P-doped Σ5 (210)[001] symmetric tilt grain boundary in bcc Mo, with 1.13 solute atoms per square nanometre; r²SCAN (remark: this method missed its lab check); segregation energy at the most stable site, relative to the most stable site in bulk Mo (negative = bound) -2.47 eV